Calculated properties

* Rb$_{2}$In$_{2}$As$_{2}$O (space group C2/m): PBEsol volume per atom 27.1 Å³ per atom
* VRu$_{3}$Si$_{2}$ (space group P4/mmm), neutral missing Ru atom (14-fold site), 24-atom supercell, referenced to the pure elements: PBEsol E$_{form}$ 2.27 eV
* YSc$_{2}$Ag$_{3}$S$_{6}$ (space group P31m): PBEsol conduction-band effective mass 0.70 m_0
* CoPdNi$_{2}$Si$_{4}$ (space group Pm): HSE06 (remark: doubtful: it includes the strain energy of another functional's geometry) E$_{form}$ -0.49 eV per atom
* Ge$_{5}$Si$_{7}$ (space group Pm), Sn on the Si site (site 3 of 7), 1/14 substitution: DD-r2SCANH theoretical widest DOS gap near the Fermi level E$_{F}$ 0.959 eV, theoretical HOMO-LUMO gap 0.959 eV
* GeC3 (space group P-4m2): LDA K$_{0}$ 282 GPa
* Ca3Mg2Ag (space group P4/mmm), Mn substituting for Mg, 1 in 8: vdW-DF-cx (remark: doubtful: it includes the strain energy of another functional's geometry) energy of substitution 1.71 eV
* BaZnO2 (space group Pnma): DSH theoretical widest DOS gap near the Fermi level E$_{F}$ 5.228 eV, theoretical HOMO-LUMO gap 5.228 eV
* Ru$_{5}$Ni$_{5}$IrCo (space group Imm2): r2SCAN average distance from Ni to its 12 nearest neighbors 2.586 Å
* A15 Mo$_{3}$Pt (space group Pm$\bar{3}$n), Li on the Pt site, 1/8 substitution: HSE06 electronic DOS in a window of about ±0.4 eV centered on the Fermi energy 0.751 states/eV per atom
* L12 TaIr$_{3}$ (space group Pm$\bar{3}$m), (311) face, film thickness 3.5 Å: r2SCAN surface energy per unit area 3.40 J m⁻²
* BaMnPtO$_{6}$ (space group P312), (11$\bar{2}$0) face, film thickness 7.7 Å: PBEsol+SOC (remark: doubtful) electron work function 5.61 eV